First-principles data

When trigonal HfTiVTe₆ [P3m1, #156] ((0001) in-plane biaxial strain of +1.6%) is calculated with TM, the calculated band gap is 0.00 eV. When tetragonal Li₂TlGaSe₄ [I4̄2m, #121] is calculated with HSE06 hybrid DFT, the calculated band gap is 1.59 eV. When rhombohedral InGeTe₃ [R3̄, #148] is calculated with PBEsol0, the calculated band gap is 1.81 eV. When Pb2W2S3Se5 [P3m1] is calculated with LAK, the calculated band gap is 0.00 eV.